Simulation summary

DFT-r2SCAN run on SiO2 on Si0.75Ge0.25(001) strained to Si, Si dangling bond (backed by two Si and one Ge, a model of the Pb1 centre) near the interface, 1.0 Å into the Si0.75Ge0.25 from interface 1, total charge -1, reaction: Si-H + H in a bond of the channel → bare Si + H2 (remark: one path at one site in one model; the bonds that change differ from those named; the reactants have a lower arrangement; the same calculation in HSE06 missed its lab check) finished: energy of the initial state relative to the neutral dangling bond alone, H2 in the gas and an electron at the conduction edge of Si0.75Ge0.25 = -0.01 eV